Computed values

corundum (aluminum(III) oxide), magnesium–zinc complex (MgAl–ZnAl), charge +1, spin 3/2, about C1 symmetry, nucleus: O with 3 Al at 1.87 to 2.06 Å and 1 Mg at 2.33 Å, with the most spin by PBEsol on HSE06 geometries → isotropic ¹⁷O hyperfine coupling a -7.63 MHz, axial ¹⁷O hyperfine coupling b (A∥ = a + 2b) -24.1 MHz, quadrupole coupling eQVzz/h of ¹⁷O -6.84 MHz, net spin on the atom (in its Voronoi cell) 0.471 electrons
monoclinic hafnium(IV) oxide [P21/c], silicon–silicon complex (SiHf–SiHf), charge +1, spin 1/2, about C1 symmetry, nucleus: O with 3 Hf at 2.02 to 2.17 Å, 4.8 Å from the atom with the most spin by PBEsol on HSE06 geometries → isotropic ¹⁷O hyperfine coupling a -3.60 MHz, axial ¹⁷O hyperfine coupling b (A∥ = a + 2b) -5.12 MHz, net spin on the atom (in its Voronoi cell) 0.032 electrons